G₀W₀@r2SCAN + r2SCAN relaxation energies gives a substitutional Ru impurity at the Si site (Ru_Si) in hafnium silicate (I41/amd) (remark: less sure for a partly filled d or f shell; an unsure finite-size correction; the host's gap may be too narrow; not converged with the cell's size; not checked against measurements) a trap level E_t − E_v (3−/4−) of 6.65 eV. DD-RSH-CAM gives substitutional Rh on the Dy site in cubic Dy2O3 (substitutional site 8a, coordination number 6 with O ligands, mean bond length at the site 2.28 Å) (remark: less sure for a partly filled d or f shell; a charge may not be stable; the host's gap may be too wide) a trap level E_t − E_v (2−/4−) of 6.67 eV and a trap depth E_c − E_t (2−/4−) of 0.06 eV. r2SCAN+rVV10 on r2SCAN geometries predicts that an extra Bi atom in amorphous La2O3 (mean over cells' lowest sites) (remark: not checked against measurements; a learned potential made the glass; charge or spin leaves the guest in some cells; a charge between them is left out, as it didn't stay on the guest) has a trap level E_t − E_v (5+/3+) of 0.27 eV. r2SCAN with HSE06 band edges predicts that a substitutional Ba impurity at the Ga site (Ba_Ga) in Al3 Ga1 P4 (P-43m) (chemically ordered alloy) (remark: this method missed its lab check) has a trap level E_t − E_v (+/0) of 0.46 eV, a trap depth E_c − E_t (+/0) of 1.85 eV, a trap level E_t − E_v (0/−) of 1.08 eV and a trap depth E_c − E_t (0/−) of 1.23 eV. HISS predicts that a substitutional Y impurity at the Zr site (Y_Zr) in zircon-type ZrSiO4 (spin magnetic moments of 1 and 0 μB in charge states 0 and -1, respectively) (remark: this method missed its lab check) has a trap level E_t − E_v (0/−) of 0.73 eV and a trap depth E_c − E_t (0/−) of 6.69 eV. r²SCAN gives the Ca-N pair (Ca_Y–N_O) in cubic yttrium oxide (charge-state-specific ground-state geometry) (remark: its two charges lie on unlike sites or axes; not checked against measurements) a trap level E_t − E_v (+/−) of 1.30 eV, a dε(+1/-1)/dP, referenced to the VBM of 6 meV/GPa and a pressure derivative of the (+1/-1) level depth below the conduction-band minimum of 21 meV/GPa. HSE gives the Ga-Pt pair (Ga_Si–Pt_Si) in diamond cubic silicon (charge-state-specific ground-state geometry) a trap level E_t − E_v (+/0) of 0.45 eV, a dε(+1/0)/dP, referenced to the VBM of 2 meV/GPa and a pressure derivative of the (+1/0) level depth below the conduction-band minimum of -19 meV/GPa. r²SCAN gives Ag on Sn's site in rutile SnO2 (P42/mnm) (net spin 1 μB at charge 0 and 2 μB at charge -1) (remark: this method missed its lab check) a trap level E_t − E_v (0/−) of 0.88 eV and a trap depth E_c − E_t (0/−) of 0.90 eV. r2SCAN with HSE06 band edges predicts that interstitial W (W_i) in cubic scandium oxide (Ia-3) (remark: a lower state may be missing; spin-orbit coupling matters here, and is left out; less sure for a partly filled d or f shell; the host's gap may be too narrow) has a trap level E_t − E_v (+/0) of 4.18 eV and a trap depth E_c − E_t (+/0) of 1.51 eV. HSE gives K on Ga's site in ZnInGaO4 (R3m) (remark: the host's gap may be too narrow) a trap level E_t − E_v (0/−) of 0.61 eV and a trap depth E_c − E_t (0/−) of 2.44 eV. HSE predicts that a substitutional Ce impurity at the Mo site (Ce_Mo) in 2H-molybdenum ditelluride (P63/mmc) (remark: less sure for a partly filled d or f shell; not checked against measurements) has a trap level E_t − E_v (0/−) of 0.28 eV, a trap depth E_c − E_t (0/−) of 0.93 eV, a trap level E_t − E_v (−/2−) of 0.63 eV and a trap depth E_c − E_t (−/2−) of 0.58 eV. r2SCAN with HSE06 band edges predicts that a substitutional Cu impurity at the Al site (Cu_Al) in Al1 In1 P2 (P-4m2) (remark: not converged with the cell's size; less sure for a partly filled d or f shell; this method missed its lab check) has a trap level E_t − E_v (0/−) of 0.54 eV and a trap depth E_c − E_t (0/−) of 1.73 eV. HISS gives a substitutional Ru impurity at the Ti site (Ru_Ti) in antiferrodistortive strontium titanate (spin magnetic moments of 3 and 2 μB in charge states +1 and 0, respectively) (remark: depends on the cell's size; may include a distortion of the host itself; this method missed its lab check) a trap level E_t − E_v (+/0) of 2.13 eV and a trap depth E_c − E_t (+/0) of 1.93 eV. r2SCAN with HSE06 band edges gives a substitutional Ag impurity at the Zr site (Ag_Zr) in PZT 50/50 (R3m) (remark: less sure for a partly filled d or f shell; a charge may not be stable; the host's gap is unsure) a trap level E_t − E_v (4+/3+) of 0.00 eV and a trap depth E_c − E_t (4+/3+) of 3.88 eV. HISS gives a substitutional Cr impurity at the Ti site (Cr_Ti) in anatase titanium dioxide (I41/amd) (spin magnetic moments of 2 and 3 μB in charge states 0 and -1, respectively) (remark: this method missed its lab check) a trap level E_t − E_v (0/−) of 1.98 eV and a trap depth E_c − E_t (0/−) of 2.49 eV. HSE predicts that interstitial Ti (Ti_i) in Al3 As4 In1 (P-43m) (chemically ordered alloy) (remark: a lower state may be missing; less sure for a partly filled d or f shell; a charge may not be stable; this method missed its lab check) has a trap level E_t − E_v (3+/2+) of 0.04 eV and a trap depth E_c − E_t (3+/2+) of 2.11 eV. HISS predicts that a substitutional Fe impurity at the Si site (Fe_Si) in 3C-silicon carbide (spin magnetic moments of 2 and 1 μB in charge states +2 and +1, respectively) (remark: the spin is unsure; this method missed its lab check) has a trap level E_t − E_v (2+/+) of 0.17 eV and a trap depth E_c − E_t (2+/+) of 2.58 eV. HSE gives a substitutional Cu impurity at the Si site (Cu_Si) in zinc-blende SiGe (F-43m) (alloy with ordered site occupancy, spin-only moment 1 μ_B at charge state 0, 0 μ_B at charge state -1) (remark: the spin is unsure) a trap level E_t − E_v (0/−) of 0.29 eV and a trap depth E_c − E_t (0/−) of 0.80 eV. r²SCAN gives interstitial oxygen in amorphous In2O3 (site hosting a peroxo group at defect charge 0, one O bound to two In (2.21, 2.42 Å) and the other to three In (2.25, 2.32, 2.56 Å)) (remark: a learned potential made the glass; not checked against measurements, and a related check on crystals missed; one site in one model) a trap level E_t − E_v (0/2−) of 0.19 eV. HSE gives vanadium (V, which isn't a vacancy) on Sb's site in stibnite Sb2S3 (Pnma) (on the 4c site with 5 S neighbours at a mean 2.70 Å) (remark: less sure for a partly filled d or f shell; a charge may not be stable; this method missed its lab check) a trap level E_t − E_v (2+/+) of 0.02 eV, a trap depth E_c − E_t (2+/+) of 1.81 eV, a trap level E_t − E_v (−/3−) of 1.59 eV and a trap depth E_c − E_t (−/3−) of 0.25 eV. G₀W₀@r2SCAN + r2SCAN relaxation energies gives a substitutional Re impurity at the Al site (Re_Al) in Al1 As8 Ga7 (F-43m) (chemically ordered alloy) (remark: spin-orbit coupling matters here, and is left out; less sure for a partly filled d or f shell; not converged with the cell's size; not checked against measurements) a trap level E_t − E_v (+/0) of 0.39 eV. DD-r2SCAN predicts that the Nb-H pair (Nb_Zr–H_i) in monoclinic zirconia (P21/c) (charge-state-specific ground-state geometry) (remark: not checked against measurements) has a trap level E_t − E_v (+/0) of 4.04 eV, a dε(+1/0)/dP, referenced to the VBM of 0 meV/GPa and a pressure derivative of the (+1/0) level depth below the conduction-band minimum of 2 meV/GPa. HSE gives a substitutional Co impurity at the Al site (Co_Al) in Al1 Ga1 Sb2 (P-4m2) (chemically ordered alloy) (remark: spin-orbit coupling matters here, and is left out; may be too deep; less sure for a partly filled d or f shell; this method missed its lab check) a trap level E_t − E_v (0/−) of 0.09 eV and a trap depth E_c − E_t (0/−) of 1.00 eV. r²SCAN predicts that a substitutional Na impurity at the Ga site (Na_Ga) in zinc-blende gallium arsenide (F-43m) (spin magnetic moments of 0 and 1 μB in charge states 0 and -1, respectively) (remark: the spin is unsure; may be a broken-symmetry spin state; depends on the cell's size; this method missed its lab check) has a trap level E_t − E_v (0/−) of 0.11 eV and a trap depth E_c − E_t (0/−) of 0.85 eV. HSE gives a substitutional Ge impurity at the Se site (Ge_Se) in orthorhombic antimony selenide (Wyckoff position 4c, coordinated by 3 Sb at an average distance of 2.87 Å) a trap level E_t − E_v (4+/2+) of 0.54 eV, a trap depth E_c − E_t (4+/2+) of 0.90 eV, a trap level E_t − E_v (2+/0) of 0.66 eV, a trap depth E_c − E_t (2+/0) of 0.78 eV, a trap level E_t − E_v (0/2−) of 1.04 eV and a trap depth E_c − E_t (0/2−) of 0.40 eV. HSE06 + a hydrogenic model with r2SCAN's band mass gives a substitutional Sb impurity at the S site (Sb_S) in 2H-tungsten disulfide (remark: not checked against measurements) a trap level E_t − E_v (0/−) of 0.09 eV and a trap depth E_c − E_t (0/−) of 1.50 eV. DD-RSH-CAM gives a substitutional Pd impurity at the Al site (Pd_Al) in Al1 As4 In3 (P-43m) (chemically ordered alloy) (remark: spin-orbit coupling matters here, and is left out; less sure for a partly filled d or f shell; a charge may not be stable) a trap level E_t − E_v (−/2−) of 1.14 eV and a trap depth E_c − E_t (−/2−) of 0.01 eV. HSE06 on r2SCAN geometries gives an interstitial metal atom, Fe, in organosilicate low-k dielectric (SiCOH) with [CH3]/[Si] = 2/3 (cell average, taking the minimum-energy configuration from each cell) (remark: not checked against measurements; the glass is a bond-switching model) a trap level E_t − E_v (2+/+) of 2.88 eV, a trap level E_t − E_v (+/0) of 4.18 eV and a trap level E_t − E_v (0/−) of 5.94 eV. DD-r2SCAN gives Ge on Si's site next to N on O's site in alpha-quartz SiO2 (P3221) (in its lowest form at each charge) (remark: not checked against measurements) a trap level E_t − E_v (0/−) of 5.52 eV, a dε(0/-1)/dP, referenced to the VBM of 13 meV/GPa and a pressure derivative of the (0/-1) level depth below the conduction-band minimum of 116 meV/GPa. DD-r2SCAN predicts that interstitial P in zinc-blende GaP (F-43m) (net spin 0 μB at charge +1 and 1 μB at charge 0, in a metastable form at charge +1) has a trap level E_t − E_v (+/0) of 0.41 eV and a trap depth E_c − E_t (+/0) of 1.94 eV. HISS gives the Bi-O pair (Bi_Ge–O_i) in diamond-cubic germanium (Fd-3m) (spin magnetic moments of 1 and 0 μB in charge states 0 and -1, respectively) (remark: one charge is never the lowest (negative U); the pair isn't bound at some charges; this method missed its lab check) a trap level E_t − E_v (0/−) of 0.64 eV and a trap depth E_c − E_t (0/−) of 0.43 eV. HSE gives the C-Si pair (C_O–Si_Hf) in monoclinic hafnium oxide (P21/c) (on O bonded to 3 Hf at 2.08 Å on average, magnetization 1 μB per cell at charge +3 and 0 μB per cell at charge +2) (remark: it has rearranged away from the named sites) a trap level E_t − E_v (3+/2+) of 2.67 eV and a trap depth E_c − E_t (3+/2+) of 3.05 eV.